Simulation summary

According to B3LYP-D4/C-PCM, the first intermediate in the aqueous cleavage of the Ge-Ge bond of Ge(OH)2F-GeH3 (a cluster model of germanium) by HF (3 further explicit waters, etchant at 1 mol/L, associative path; at this point: adduct) has a Ge-Ge distance (bond to the leaving group) of 2.441 Å.
At the B3LYP-D4/C-PCM level, the third transition state in the aqueous cleavage of the Ge-Ge bond of Ge(GeH3)(OH)F-GeH3 (a cluster model of germanium) by F⁻ (3 further explicit waters, etchant at 1 mol/L, associative path; at this point: H transfer) shows a Ge-Ge distance (bond to the leaving group) of 4.416 Å and a magnitude of the imaginary frequency of 1294 cm-1.